DFT results

Calculations on Pd/Ag(100), single adatom at a close-packed step with transition-state theory on r2SCAN+rVV10 (remark: this method missed its lab check on barriers) yield a rate per path of hopping on the terrace (25 °C) of 0.028 s⁻¹, a rate per path of hopping on the terrace (100 °C) of 18 s⁻¹, a rate per path of hopping on the terrace (250 °C) of 30000 s⁻¹ and a rate per path of hopping on the terrace (400 °C) of 1.8e+06 s⁻¹. With transition-state theory on PBEsol, we obtain for a single Nb adatom at an A step (with a square microfacet) of Pt(111) (remark: the same calculation in r2SCAN+rVV10 missed its lab check on barriers; the adatom is metastable, as it's lower once it enters or rearranges the surface) a rate per path of hopping on the terrace (25 °C) of 5.6e+09 s⁻¹, a rate per path of hopping on the terrace (100 °C) of 2.1e+10 s⁻¹ and a rate per path of hopping on the terrace (250 °C) of 9.4e+10 s⁻¹. Calculations on a single Hf adatom at a close-packed step of Ir(100) with transition-state theory on r2SCAN+rVV10 (remark: this method missed its lab check on barriers) yield a rate per path of hopping on the terrace (25 °C) of 2.8e-09 s⁻¹, a rate per path of hopping on the terrace (100 °C) of 4.4e-05 s⁻¹, a rate per path of hopping on the terrace (250 °C) of 2.7 s⁻¹ and a rate per path of hopping on the terrace (400 °C) of 1200 s⁻¹. With transition-state theory on PBEsol, we obtain for a single Zn atom adsorbed at an A-type, square-microfaceted step of Pd(111) (remark: the same calculation in r2SCAN+rVV10 missed its lab check on barriers; only a scale, as the barrier is under 3 kT) a rate per path of hopping on the terrace (250 °C) of 1.3e+11 s⁻¹ and a rate per path of hopping on the terrace (400 °C) of 2.4e+11 s⁻¹. With transition-state theory on RPBE with r2SCAN+rVV10's prefactor, we obtain for a single Pd atom adsorbed at an A-type, square-microfaceted step of Al(111) (remark: the same calculation in r2SCAN+rVV10 missed its lab check on barriers; the adatom is metastable, as it's lower once it enters or rearranges the surface; only a scale, as the barrier is under 3 kT) a rate per path of hopping on the terrace (100 °C) of 2.1e+11 s⁻¹, a rate per path of hopping on the terrace (250 °C) of 4.3e+11 s⁻¹ and a rate per path of hopping on the terrace (400 °C) of 6.4e+11 s⁻¹. Calculations on a single Ag atom adsorbed at an A-type, square-microfaceted step of Re(0001) with transition-state theory on PBEsol with r2SCAN+rVV10's prefactor (remark: the same calculation in r2SCAN+rVV10 missed its lab check on barriers; only a scale, as the barrier is under 3 kT) yield a rate per path of hopping on the terrace (250 °C) of 9.9e+10 s⁻¹ and a rate per path of hopping on the terrace (400 °C) of 1.8e+11 s⁻¹. Calculations on a single Co atom adsorbed at an A-type, square-microfaceted step of Os(0001) with transition-state theory on RPBE with r2SCAN+rVV10's prefactor (remark: the same calculation in r2SCAN+rVV10 missed its lab check on barriers) yield a rate per path of hopping on the terrace (25 °C) of 6.3e+06 s⁻¹, a rate per path of hopping on the terrace (100 °C) of 8.8e+07 s⁻¹, a rate per path of hopping on the terrace (250 °C) of 1.8e+09 s⁻¹ and a rate per path of hopping on the terrace (400 °C) of 9.4e+09 s⁻¹. With transition-state theory on PBEsol with r2SCAN+rVV10's prefactor, we obtain for Cu/Zn(0001) (single adatom, B step, triangular microfacet) (remark: the same calculation in r2SCAN+rVV10 missed its lab check on barriers; only a scale, as the barrier is under 3 kT) a rate per path of hopping on the terrace (25 °C) of 5.1e+11 s⁻¹, a rate per path of hopping on the terrace (100 °C) of 7e+11 s⁻¹, a rate per path of hopping on the terrace (250 °C) of 1e+12 s⁻¹ and a rate per path of hopping on the terrace (400 °C) of 1.2e+12 s⁻¹. With transition-state theory on r2SCAN+rVV10, we obtain for Pt/Au(111) (single adatom, B step, triangular microfacet) (remark: this method missed its lab check on barriers; the adatom is metastable, as it's lower once it enters or rearranges the surface; only a scale, as the barrier is under 3 kT) a rate per path of hopping on the terrace (250 °C) of 1.1e+11 s⁻¹ and a rate per path of hopping on the terrace (400 °C) of 2e+11 s⁻¹. Calculations on a single Ag adatom at an A step (with a square microfacet) of Hf(0001) with transition-state theory on PBEsol (remark: the same calculation in r2SCAN+rVV10 missed its lab check on barriers) yield a rate per path of hopping on the terrace (25 °C) of 7.4e+09 s⁻¹ and a rate per path of hopping on the terrace (100 °C) of 2.1e+10 s⁻¹. With transition-state theory on r2SCAN+rVV10, we obtain for Al/W(110), single adatom at a close-packed step (remark: this method missed its lab check on barriers; the slab's magnetism may be an artefact) a rate per path of hopping on the terrace (25 °C) of 160 s⁻¹, a rate per path of hopping on the terrace (100 °C) of 21000 s⁻¹, a rate per path of hopping on the terrace (250 °C) of 5.3e+06 s⁻¹ and a rate per path of hopping on the terrace (400 °C) of 1.1e+08 s⁻¹. With transition-state theory on RPBE with PBEsol's prefactor, we obtain for Pd/Rh(100), single adatom at a close-packed step (remark: the same calculation in r2SCAN+rVV10 missed its lab check on barriers) a rate per path of hopping on the terrace (25 °C) of 6.0 s⁻¹, a rate per path of hopping on the terrace (100 °C) of 1400 s⁻¹, a rate per path of hopping on the terrace (250 °C) of 650000 s⁻¹ and a rate per path of hopping on the terrace (400 °C) of 2e+07 s⁻¹. Calculations on Ir/Zr(0001) (single adatom, B step, triangular microfacet) with transition-state theory on RPBE with PBEsol's prefactor (remark: the same calculation in r2SCAN+rVV10 missed its lab check on barriers; the program warned about an electronic state; the slab's magnetism may be an artefact) yield a rate per path of hopping on the terrace (25 °C) of 3.6e+06 s⁻¹, a rate per path of hopping on the terrace (100 °C) of 5.5e+07 s⁻¹, a rate per path of hopping on the terrace (250 °C) of 1.2e+09 s⁻¹ and a rate per path of hopping on the terrace (400 °C) of 6.9e+09 s⁻¹. With transition-state theory on r2SCAN+rVV10, we obtain for Co/Mo(110), single adatom at a close-packed step (remark: this method missed its lab check on barriers; the search for paths was incomplete; a saddle lies slightly off the traced path; functionals disagree on its spin; the slab's magnetism may be an artefact) a rate per path of hopping on the terrace (25 °C) of 320000 s⁻¹, a rate per path of hopping on the terrace (100 °C) of 7.8e+06 s⁻¹, a rate per path of hopping on the terrace (250 °C) of 3e+08 s⁻¹ and a rate per path of hopping on the terrace (400 °C) of 2.2e+09 s⁻¹. With transition-state theory on r2SCAN+rVV10 with PBEsol's prefactor, we obtain for a single Ru adatom at an A step (with a square microfacet), with Si in every third site of its edge, of Ru(0001) (remark: this method missed its lab check on barriers; functionals disagree on its spin; the slab's magnetism may be an artefact; the added element's arrangement is assumed) a rate per path of hopping on the terrace (25 °C) of 4800 s⁻¹, a rate per path of hopping on the terrace (100 °C) of 280000 s⁻¹, a rate per path of hopping on the terrace (250 °C) of 3e+07 s⁻¹ and a rate per path of hopping on the terrace (400 °C) of 4e+08 s⁻¹.